Calculated properties

Task: estimate the mBEEF result for La3ScO [Pm-3m, No. 221].
Answer: computed VBM–CBM gap 0.0 eV